{"compound": "Al₄Ga₃InP₆As₂", "space_group": "Pm, monoclinic", "method": "PBE+D3", "remark": "doubtful: it includes the strain energy of another functional's geometry", "energy of mixing from Ga2Al2P3As and In2Al2P3As in the Pm structure [meV/atom]": -2.584}